CrB-type zirconium monosilicide, niobium dissolved at low concentration | DFT-r2SCAN | solution enthalpy ΔH_sol of niobium: -1.04 eV | dissolution energy of niobium at saturation: 0.44 eV | ΔV per Nb atom: -5.1 Å3
HfTaC2 (space group R-3m, #166), niobium dissolved at low concentration | DFT-r2SCAN | solution enthalpy ΔH_sol of niobium: -1.32 eV | dissolution energy of niobium at saturation: -0.02 eV | ΔV per Nb atom: 0.4 Å3
Hf3C2N (space group P-3m1, #164), niobium dissolved at low concentration | DFT-r2SCAN | solution enthalpy ΔH_sol of niobium: -1.36 eV | dissolution energy of niobium at saturation: -0.07 eV | ΔV per Nb atom: -2.5 Å3
MoRu3 (space group P63/mmc, #194), niobium dissolved at low concentration | DFT-r2SCAN | solution enthalpy ΔH_sol of niobium: -0.44 eV | dissolution energy of niobium at saturation: 0.30 eV | ΔV per Nb atom: 2.2 Å3
V6C5 (space group P3112, #151), niobium dissolved at low concentration | DFT-r2SCAN | solution enthalpy ΔH_sol of niobium: -0.86 eV | dissolution energy of niobium at saturation: 0.42 eV | ΔV per Nb atom: 4.5 Å3
Hf3GaC2 (space group P63/mmc, #194), niobium dissolved at low concentration | DFT-r2SCAN | solution enthalpy ΔH_sol of niobium: -0.69 eV | dissolution energy of niobium at saturation: 0.00 eV | ΔV per Nb atom: -3.1 Å3
Ti4BN2 (space group Cmcm), dilute Nb solute | DFT-r2SCAN | solution enthalpy ΔH_sol of niobium: 0.05 eV | dissolution energy of niobium at saturation: 0.27 eV | ΔV per Nb atom: 2.0 Å3